| formula | case | method | shortest interfacial C-Hf bond, adsorbate C to substrate Hf [Å] | largest change in ruthenium-carbon bond length on adsorption [Å] |
|---|---|---|---|---|
| (2,4-dimethylpentadienyl)(ethylcyclopentadienyl)ruthenium adsorbed on hydroxylated monoclinic HfO2(-111), with 2.3 terminal OH and 2.3 bridging OH per nm² | molecular adsorption, coverage 0.76 nm⁻² | r2SCAN+rVV10 | 2.84 | 0.027 |